Simulation summary

| compound | symmetry | case | functional | remark | result |
|---|---|---|---|---|---|
| ruthenium | P6_3/mmc | Sc on Ru's site at the prismatic ⟨a⟩ edge dislocation, b = 1/3⟨11-20⟩, line direction [0001], slip plane (1-100), one defect per 8.5 Å of dislocation line | DFT-PBEsol | - | dNN(Sc) at the dislocation core 2.67 Å; Löwdin atomic charge of Sc at the dislocation core 0.36 e; lowest-energy site to core center distance 1.6 Å; excess Voronoi cell volume at its preferred segregation site in the solute-free core 21.2 % |
| a-InGaZnO (In:Ga:Zn = 10:1:1) with one O atom replaced by F | - | O site, first-shell In at 2.15, 2.15, 2.21 and 2.21 Å in the undefected cell | HISS | a learned potential made the glass; not checked against measurements; one site in one model | V_O filling energy per ½F2 (charge 0 vacant, +1 occupied, εF at the CBM, negative if energy is released) -4.59 eV; V_O filling energy per ½F2 (charge +2 vacant, +1 occupied, εF at the CBM, negative if energy is released) -5.58 eV |
| the gas-phase reaction GeCl4(PMe3) → GeCl4 + PMe3 | - | - | a collision-limit estimate on PBE0-D3(BJ) | not checked against measurements | upper limit of log10 k∞ (k∞ in s⁻¹) at 200 °C 12.9 |
| intermediate of the gas-phase oxygen transfer CoCp(CO) + N2O → CoOCp(CO) + N2 | - | multiplicity = 3, bonds present: both old and new | r2SCAN-D4//ωB97X-D3(BJ) | not checked against measurements | H(298 K) − ΣH(free reactants, 298 K) 17.5 kJ/mol |
| iridium monosilicide | Pnma | interstitial hydrogen atom (H_i), lowest-energy site without ZPE, H coordinated by 2 Ir and 2 Si | DFT-r2SCAN | - | d_min(H-Ir) 1.77 Å; d_min(H-Si) 1.82 Å; shortest distance from H to any Ir site of the undistorted host lattice 1.63 Å |
| Ru(ads) on the Os2Al3-type Ru2Al3(110) surface (Al/Ru termination) | - | unreconstructed surface | RPBE + transition-state theory with r2SCAN vibrations | the same calculation in r2SCAN missed its lab check on pure metals' adatoms; its lowest form is Ru on Al's site plus Al adatom; uses lower magnetic states in which it wasn't relaxed; this ideal face wouldn't be stable in equilibrium | log10 of the defect diffusion coefficient along [-110] in cm²/s at 300 °C -10.7; decimal logarithm of the thickness-weighted surface mass diffusivity δD in cm³/s at 100 °C, [-110] direction, in the stoichiometric crystal -42.5; decimal logarithm of the thickness-weighted surface mass diffusivity δD in cm³/s at 300 °C, [-110] direction, in the stoichiometric crystal -31.2; decimal logarithm of the thickness-weighted surface mass diffusivity δD in cm³/s at 400 °C, [-110] direction, in the stoichiometric crystal -28.1 |
| clean TiN(100) | - | reaction TiCl4 → TiCl3* + Cl*, 1.16 nm² supercell | rev-vdW-DF2//r2SCAN+rVV10 | not checked against measurements; the path was followed in a higher electronic state | reaction energy before product desorption, relative to the separated reactants -2.76 eV |
| amorphous Si2N2O substrate exposing 1.7 NH2, 3.4 OH and 3.4 NH sites per square nanometer | - | reaction O-H* + PH3 → O-PH2* + H2, 1.18 nm² supercell | r2SCAN+rVV10 | not checked against measurements; its edge-sharing tetrahedra may be unusually reactive; one patch of a glass that a learned potential made; the gaseous product is hardly bound there; the slab has a lower form | reaction energy before product desorption, relative to the separated reactants 0.28 eV |
| antipolar orthorhombic (Pbca) Hf0.5Zr0.5O2 with In on 18.8% of the cation sites and compensating vacancies on 4.69% of the O sites | - | stress-free, one quasi-random Hf13Zr13In6O61 cell | r2SCAN+rVV10 | - | effective coordination number of In 6.0; mean In bond length 2.182 Å; effective coordination number of Hf 6.5; mean Hf bond length 2.122 Å; effective coordination number of Zr 6.6; mean Zr bond length 2.142 Å |
| gaseous RuMeCl⁺ | - | quartet, cation of: chloro(methyl)ruthenium | ωB97X-D3(BJ) | - | zero-point vibrational energy 0.989 eV; lowest harmonic vibrational frequency 86 1/cm; highest harmonic frequency 3203 1/cm |
| clean (110) surface of tungsten | - | TaCl5 adsorbed on a full inhibitor layer of (dimethylamino)trimethylsilane (bound by SiMe3(NMe2) → SiC5H14N* + ½ H2; 2.0 per nm²), less one molecule per cell,, 1.48 nm² supercell | transition-state theory on optB88-vdW//r2SCAN+rVV10 | not checked against measurements; with estimated vibrations | Arrhenius E_des for intact molecular desorption at 400 °C 4.48 eV; common logarithm of k_des in s⁻¹ for the molecularly adsorbed species leaving intact at 250 °C -25.3; common logarithm of k_des in s⁻¹ for the molecularly adsorbed species leaving intact at 400 °C -15.7; common logarithm of k_des in s⁻¹ for the molecularly adsorbed species leaving intact at 550 °C -9.6 |
| gas-phase reaction MnH(CO)5 → MnH(CO)4 + CO | - | - | ωB97M-V//PBE0-D3(BJ) | this method missed its lab check | bond dissociation energy at 298 K (as an enthalpy) 168.4 kJ/mol; ΔrG (298 K, 1 bar) 118 kJ/mol; ΔrG (500 K, 1 bar) 82 kJ/mol; ΔrG (700 K, 1 bar) 47 kJ/mol |
| reaction NbCp(CO)* → Nb(CO)* + (Cp)* on Si-terminated NbSi2(10-12) | - | - | RPBE//rev-vdW-DF2 | the surface itself rearranges; the barrier may be too low, as DFT didn't follow the whole path | transition-state energy relative to the adsorbed reactant 2.75 eV |
| amorphous oxide with a metal composition of In:Ga:Zn = 1:3:2 | - | Ga atom (bonded to 4 O at 1.80 to 1.88 Å), quenched, defect-free, sample ID 1 | HSE06 on r2SCAN geometries | such values missed their lab check; a learned potential made the glass | ⁷¹Ga QCC (C_Q) 23.8 MHz |
| InGaZnO4 with an amorphous structure | - | O atom (of a hydroxyl; neighbours Zn at 2.07 Å (which has 5 O), Zn at 2.09 Å (5 O), In at 2.26 Å (7 O); H at 0.988 Å; 0.99 Å from the defect) at interstitial H (charge +1; as a hydroxyl; nearest metals Zn at 2.2 Å, Zn at 2.4 Å, Zn at 2.7 Å, In at 2.7 Å and In at 2.9 Å) | LAK on r2SCAN geometries | such values missed their lab check; a learned potential made the glass | ¹⁷O NMR quadrupolar coupling parameter C_Q -5.42 MHz; EFG asymmetry parameter η 0.30 |
| non-crystalline SiO2 with an areal fluorine density of 4.1 atoms nm⁻² | - | reaction Ru(tmm)(CO)3 → Ru(tmm)(CO)2* + CO (Ru(tmm)(CO)3 = tricarbonyl(trimethylenemethane)ruthenium), 1.45 nm² supercell, gas pressure 10 Pa | transition-state theory on ωB97M-V//r2SCAN+rVV10 | r2SCAN+rVV10 missed its lab check on sticking probabilities; a lower path may exist; one patch of a glass that a learned potential made; the slab has a lower form | Arrhenius activation energy Ea with the adsorbed state as initial state, T = 250 °C 1.95 eV; log10 k_fwd (k_fwd in s⁻¹, adsorbed reactant) at 250 °C -5.0; log10 kr (reverse reaction, kr in s⁻¹) at 250 °C 8.0; base-10 logarithm of the reactive sticking coefficient, 250 °C -16.3 |
| Mo-site Ta paired with a neighbouring Te vacancy in free-standing ML 2H-MoTe2 | - | - | DFT-HSE06 | not checked against measurements | E_bind for neutral pair from neutral constituents (> 0 is attractive) 0.22 eV |
| gas-phase dissociative electron attachment e⁻ + WF5(OSiMe3) → WF5⁻ + OSiMe3 | - | - | B2GP-PLYP-D3(BJ)//ωB97X-D3(BJ) | not checked against measurements | reaction threshold energy from thermochemistry at 0 K 2.67 eV |
| gaseous WCl2Br2⁻ | - | quartet, anion of: dibromodichlorotungsten | ωB97X-D3(BJ) | - | zero-point vibrational energy 0.093 eV; lowest harmonic vibrational frequency 24 1/cm; highest harmonic frequency 353 1/cm |
| solid Zn(C14H28N3OS)2 (C14H28N3OS has SMILES CC(C)N(C(=O)N=C([S-])N(C(C)C)C(C)C)C(C)C) | - | molecular crystal, P21, Z = 2 (primitive cell) | r2SCAN-D4//rev-vdW-DF2 | the same calculation in rev-vdW-DF2 missed its lab check on differences between like compounds; melting and decomposition are ignored; this method overstates metal-organics' vapor pressures, on average over tenfold; a very soft mode may overstate the entropy and pressure | log10 of the vapor pressure in Pa at 25 °C -6.9; log10 of the vapor pressure in Pa at 200 °C 3.1; log10 of the vapor pressure in Pa at 250 °C 4.7; log10 of the vapor pressure in Pa at 300 °C 6.1; sublimation temperature at 1 Torr vapor pressure 447 K |
| amorphous In-Ga-O with In:Ga = 3:1 | - | Ga atom (bonded to 4 O; 3.00 Å from the defect) at interstitial H (charge -1; as a hydroxyl; nearest metals In at 2.6 Å, Ga at 2.8 Å, Ga at 2.8 Å, In at 2.9 Å and Ga at 3.0 Å) | DFT-r2SCAN | not checked against measurements; a learned potential made the glass; it may ionize in a larger cell; metals trap two of the electrons, and in HSE06 such forms are almost never as stable as charge +1; without the cell's charged background, about 0.2 eV higher per unit of positive charge; with the core hole its sign may differ | initial-state Ga 1s core-level binding energy shift relative to the Ga average in the defect-free film 0.03 eV; initial-state chemical shift of the Ga 1s XPS binding energy from the same atom's defect-free value -0.11 eV |
| surface decomposition of CH3N(CH3)CH2CHN(CH2)CH3* to CH3N(CH3)CH2CN(CH2)CH3* + H* on the Si termination of NiSi2(111) | - | - | rev-vdW-DF2 | - | carbon-hydrogen distance in the activated complex (bond being broken) 1.61 Å; modulus of the imaginary harmonic frequency of the transition structure on a rigid slab 678 1/cm; net atomic Bader charges summed over the adsorbate in the transition state -1.15 e; ZPE difference between transition state and initial state -0.10 eV |
| electron-induced dipolar dissociation of gaseous CoOI into O⁻ and CoI⁺ | - | - | PBE0-D3(BJ)//ωB97X-D3(BJ) | not checked against measurements; an electronic state is unsure | reaction threshold energy from thermochemistry at 0 K 10.80 eV |
| amorphous oxide with a metal composition of In:Ga:Zn = 1:2:1 | - | Ga atom (bonded to 5 O; 3.87 Å from the defect) at an O vacancy holding one H (charge +1; as H on metal; the missing O was bonded to 1 In and 2 Ga; nearest metals Ga at 1.9 Å, In at 2.0 Å, Ga at 2.9 Å, In at 3.1 Å and Zn at 3.3 Å) | DFT-r2SCAN | not checked against measurements; a learned potential made the glass; includes a lasting rearrangement of the glass; without the cell's charged background, about 0.2 eV higher per unit of positive charge; with the core hole its sign may differ | initial-state Ga 1s core-level binding energy shift relative to the Ga average in the defect-free film 0.10 eV; initial-state chemical shift of the Ga 1s XPS binding energy from the same atom's defect-free value 0.02 eV |
| 4H-silicon carbide | - | vacancy-phosphorus pair (V_C–P_C), most stable geometry for each charge state | DFT-r2SCAN | not checked against measurements | trace of the relaxation volume tensor for q = -1, EF at the VBM 10.9 Å^3; relaxation volume in charge state -1 with the Fermi level at the conduction band minimum 10.5 Å^3; gradient of formation energy against tensile biaxial strain, (001) plane, charge -1, p-type limit (EF at VBM) -140 meV/%; strain derivative of the defect formation energy for uniaxial stress along [100] (tensile strain positive), charge state -1, EF at the VBM, minimum over defect orientations -184 meV/%; strain coefficient of the formation energy (tension positive) for uniaxial loading along [100] with free lateral relaxation, most positive over orientations, charge -1, Fermi level at EV 9 meV/% |
| amorphous In-Zn-O with In:Zn = 1:5 | - | H atom (neighbours In at 1.73 Å (which has 4 O); nearest O at 2.90 and 2.94 Å) at an O vacancy holding one H (charge -1; as H on metal; the missing O was bonded to 3 In; nearest metals In at 2.1 Å, In at 2.1 Å, In at 2.3 Å, In at 3.5 Å and Zn at 3.5 Å) | HSE06 on r2SCAN geometries | such values missed their lab check, which had only other elements; a learned potential made the glass; it may ionize in a larger cell; metals trap two of the electrons, and in HSE06 such forms are almost never as stable as charge +1 | nuclear quadrupole coupling constant C_Q of ²H 0.061 MHz; EFG asymmetry parameter η 0.11 |
| zinc oxide | - | substitutional nitrogen impurity at the oxygen site (N_O), spin state with total moment 2 μB for defect charge +3 and 1 μB for defect charge +2 | HISS | one charge is never the lowest (negative U); this method missed its lab check | (+3/+2) thermodynamic transition level above the valence band edge 1.32 eV; (+3/+2) thermodynamic transition level below the conduction band edge 2.14 eV |
| Ir1 Lu1 Sn1 | P-62m | geometry optimized at the r²SCAN level | PBEsol + Boltzmann transport with a constant mean free path | not checked against measurements | transverse orbital magnetoresistance Δρ/ρ at Bλ = 100 T nm (averaged over three axes) 1.5 %; transverse orbital magnetoresistance Δρ/ρ at Bλ = 1000 T nm (averaged over three axes) 34 %; orbital contribution to the longitudinal magnetoresistance at Bλ = 100 T nm, averaged over x, y and z 0.71 %; orbital contribution to the longitudinal magnetoresistance at Bλ = 1000 T nm, averaged over x, y and z 14 % |
| amorphous-phase HfSiO4 | - | reaction Hf-O + HCl → Hf-Cl + H-O of one molecule with one Hf-O bond, one site selected for low TS energy, d(Hf–O) = 2 Å, ∠Hf–O–Si = 164°, attacked Hf with 6 O neighbors, leaving O with 1 Si and 1 Hf | r2SCAN+rVV10 | a learned potential made the glass; other bonds change too; the molecule falls apart with no barrier; the attacked bond doesn't fully break | ZPE-corrected minus uncorrected reaction energy (both measured from the free gas and the empty glass) 0.15 eV |
| rock salt AlN with Zn on 4.17% of the cation sites and Ti on 4.17% of the cation sites | - | stress-free, one quasi-random Al44Zn2Ti2N48 cell | DFT-r2SCAN | the same calculation in r2SCAN+rVV10 missed its lab check | energy difference from the wurtzite phase, E − E_wurtzite 341.2 meV per formula unit |
| gaseous Rh(CO)(PMe3) | - | name: carbonyl(trimethylphosphine)rhodium | binary-encounter-Bethe (BEB) theory on Hartree-Fock orbitals with an ωB97M-V threshold | not checked against measurements; Hartree-Fock's electronic state may differ from DFT's | maximum of the total ionization cross section σ_ion(E) for electron collisions 20.7 Å²; E(σ_max) for electron-impact ionization 76 eV |
| aluminum substituted on the zirconium site at the 180° domain wall on (010) in ferroelectric Pca2_1 ZrO2 | - | wall without tetragonal-mode reversal or polar-layer shift, moving with O kept inside its cation tetrahedron, one q = -1 defect per 54 Å² of wall, located at (0, 0, 0) in the non-polar parent cell | r2SCAN+rVV10 | not checked against measurements | energy barrier for moving the defect-free domain wall over the same wall area 0.096 eV |